DFT results

[DFT-HSE06] interstitial H near the SiO2/Al0.25Ga0.75N interfaces on both polar faces, 2.4 Å into the amorphous SiO2 from interface 1, the metal face, (0001), of Al0.25Ga0.75N against SiO2, bonded to 1 O at charge +1, bonded to 1 Al + 1 Si at charge -1 (remark: one site in one model; one charge is only metastable; the H stays a proton, with its electrons on the stack's own atoms; this method missed its lab check; includes rebonding): ε_vert(0→+1) − E_VBM(Al0.25Ga0.75N) = 2.45 eV, energy gained by relaxing the defect in charge state +1 from the geometry of charge state 0 = 1.40 eV, mass-weighted structural difference between the equilibrium geometries in charge states +1 and 0 = 11.5 amu^½ Å
[DFT-HSE06] N on O's site near the interface of Al2O3 on Al0.25Ga0.75N(0001), 1.0 Å into the amorphous Al2O3 from interface 1, the Ga face, (0001), of Al0.25Ga0.75N against Al2O3, at a site bonded to 2 Al + 1 Ga (remark: one site in one model; one charge is only metastable; the glass itself may hold the carrier; the defect moves or rebonds away from this site; includes a wider rearrangement of the stack; not converged with the cell's size; this method missed its lab check; includes rebonding): ε_vert(+5→+4) − E_VBM(Al0.25Ga0.75N) = 1.95 eV, mass-weighted structural difference between the equilibrium geometries in charge states +5 and +4 = 8.0 amu^½ Å